According to r²SCAN+rVV10, titanium at the coincidence interface joining Ir(111) to a graphene bilayer (solute at the most compressed Ir position (substitutional), 0.83 nm² per solute, 13:16 matched surface cells, 13.9° in-plane twist, -0.5% and -0.5% strain on graphene) (remark: not checked against measurements; an idealized interface, with no sites tried inside the graphene) has an E_seg relative to a substitutional site in bulk Ir (negative if bound) of -0.55 eV.